First-principles data

Compound & Case & Theory & Remark & Result \\
\hline
5-layer stack of BN in Ab Ca Ab Bc Cb stacking & stacking written from the bottom layer up, anion sites capitalized & r²SCAN+rVV10 & - & interlayer distance between the facing atomic planes of layers 1 and 2 from the bottom 3.275 Å; interlayer distance between the facing atomic planes of layers 2 and 3 from the bottom 3.262 Å; interlayer distance between the facing atomic planes of layers 3 and 4 from the bottom 3.265 Å; interlayer distance between the facing atomic planes of layers 4 and 5 from the bottom 3.289 Å \\
few-layer WSe$_{2}$ (N = 3) in the AbA CaC AbA configuration & stacking written from the bottom layer up, anion sites capitalized & rev-vdW-DF2 & not checked against measurements & interlayer distance between the facing atomic planes of layers 1 and 2 from the bottom 3.185 Å; interlayer distance between the facing atomic planes of layers 2 and 3 from the bottom 3.185 Å \\
4-layer MoS$_{2}$ nanosheet with AbA–BcB–AbA–BcB interlayer registry & stacking written from the bottom layer up, anion sites capitalized & optB86b-vdW & not checked against measurements & interlayer distance between the facing atomic planes of layers 1 and 2 from the bottom 3.036 Å; interlayer distance between the facing atomic planes of layers 2 and 3 from the bottom 3.035 Å; interlayer distance between the facing atomic planes of layers 3 and 4 from the bottom 3.038 Å \\